Simulation summary

Cl occupying the oxygen site in amorphous 4:1:1 In-Ga-Zn oxide / HSE06 (remark: a learned potential made the glass; not checked against measurements; a lower hop is often missed; one hop doesn't show how mobile it is; the sites that gave a value needn't be typical) / site-to-site standard deviation of the lowest single-hop migration barrier of Cl in charge state +1: 0.86 eV
H interstitial in amorphous Sn-Zn-O (Sn:Zn = 1:1) / HSE06 (remark: a learned potential made the glass; not checked against measurements; in r2SCAN it would probably ionise first at some sites) / site-to-site standard deviation of the lowest H hopping barrier, metal-to-metal hops, q = -1: 0.47 eV
interstitial Cl in a-InGaZnO4 at a reduced density of 5.53 g/cm³ / HSE06 (remark: a learned potential made the glass; not checked against measurements; a lower hop is often missed; one hop doesn't show how mobile it is) / site-to-site standard deviation of the lowest single-hop migration barrier of Cl in charge state -1: 0.38 eV
missing oxygen atom in amorphous In-Nb oxide with an In-to-Nb atomic ratio of 5:1 / DD-PBE0 (remark: a learned potential made the glass; not checked against measurements) / standard deviation among sites of the lowest single-hop migration barrier of the vacancy, charge state +2: 0.28 eV
interstitial F in amorphous In-Ga-Zn-O with an In:Ga:Zn atomic ratio of 1:1:2 / DD-PBE0 (remark: a learned potential made the glass; not checked against measurements; a lower hop is often missed; one hop doesn't show how mobile it is) / site-to-site standard deviation of the lowest single-hop migration barrier of F in charge state -1: 0.35 eV
V_O filled by one H in amorphous In-Sn-O, In:Sn = 5:1 / r2SCAN (remark: a learned potential made the glass; not checked against measurements; in r2SCAN it would probably ionise first at some sites) / SD over sites of the lowest one-hop barrier from H on a metal to a hydroxyl, charge state +1: 0.38 eV
H interstitial in amorphous Sn-Zn-O (Sn:Zn = 1:2) / DD-PBE0 (remark: a learned potential made the glass; not checked against measurements; in r2SCAN it would probably ionise first at some sites) / site-to-site standard deviation of the lowest H hopping barrier, metal-to-metal hops, q = -1: 0.37 eV
interstitial H in amorphous In-Mg oxide (In:Mg = 5:1) / HSE06 (relaxed in HSE06) (remark: a learned potential made the glass; not checked against measurements; in r2SCAN it would probably ionise first at some sites) / site-to-site standard deviation of the lowest H hopping barrier, metal-to-metal hops, q = -1: 0.47 eV
V_O filled by one H in amorphous In-W-O, In:W = 14:1 / HSE06 (remark: a learned potential made the glass; not checked against measurements; only 6 of 12 sites gave a value; in r2SCAN it would probably ionise first at most sites) / SD over sites of the lowest one-hop barrier from H on a metal to a hydroxyl, charge state +1: 0.14 eV
interstitial Cl in amorphous In-Ga-Zn-O with an In:Ga:Zn atomic ratio of 3:1:1 / HSE06 (relaxed in HSE06) (remark: a learned potential made the glass; not checked against measurements; a lower hop is often missed; one hop doesn't show how mobile it is) / site-to-site standard deviation of the lowest single-hop migration barrier of Cl in charge state -1: 0.51 eV
interstitial H in amorphous In-Sc oxide (In:Sc = 5:1) / HISS (remark: a learned potential made the glass; not checked against measurements; in r2SCAN it would probably ionise first at some sites) / site-to-site standard deviation of the lowest H hopping barrier, metal-to-metal hops, q = -1: 0.36 eV
F occupying the oxygen site in amorphous 5:1:3 In-Ga-Zn oxide / HSE06 (relaxed in HSE06) (remark: a learned potential made the glass; not checked against measurements; a lower hop is often missed; one hop doesn't show how mobile it is) / site-to-site standard deviation of the lowest single-hop migration barrier of F in charge state +1: 0.55 eV
H at an interstitial site of a-InGaSnZnO (In:Ga:Sn:Zn = 2:1:1:2) / HSE06 (remark: a learned potential made the glass; not checked against measurements; in r2SCAN it would probably ionise first at some sites) / site-to-site standard deviation of the lowest H hopping barrier, metal-to-metal hops, q = -1: 0.27 eV
F_i in a-Ga2O3 / HSE06 (relaxed in HSE06) (remark: a learned potential made the glass; not checked against measurements; a lower hop is often missed; one hop doesn't show how mobile it is) / site-to-site standard deviation of the lowest single-hop migration barrier of F in charge state -1: 0.46 eV
one H atom captured in an O vacancy in a-InGaZnO_x (In:Ga:Zn = 3:2:1) / r2SCAN (remark: a learned potential made the glass; not checked against measurements; in r2SCAN it would probably ionise first at some sites) / SD over sites of the lowest one-hop barrier from H on a metal to a hydroxyl, charge state +1: 0.28 eV
an O vacancy in amorphous Ga-Zn oxide (Ga:Zn = 5:1) / DD-PBE0 (remark: a learned potential made the glass; not checked against measurements) / standard deviation among sites of the lowest single-hop migration barrier of the vacancy, charge state +2: 0.39 eV